First-principles data

Electrons as charge carriers in orthorhombic MgHg$_{2}$Se$_{2}$S (Cmc2$_{1}$) was studied in HSE06+SOC, where its highest power factor over relaxation time (300 K) equals 1.4 ×10¹⁰ W/(m K² s), its highest power factor over relaxation time (600 K) equals 3.8 ×10¹⁰ W/(m K² s) and its highest power factor over relaxation time (900 K) equals 6.8 ×10¹⁰ W/(m K² s).
Electrons as charge carriers in orthorhombic BaLaAgTe$_{2}$Se (Cmcm) was studied in r²SCAN+SOC, where its Seebeck coefficient at 900 K (doping 1e+18 per cm³) equals -581 μV/K, its Seebeck coefficient at 900 K (doping 1e+19 per cm³) equals -386 μV/K, its Seebeck coefficient at 900 K (doping 1e+20 per cm³) equals -198 μV/K and its Seebeck coefficient at 900 K (doping 1e+21 per cm³) equals -63 μV/K.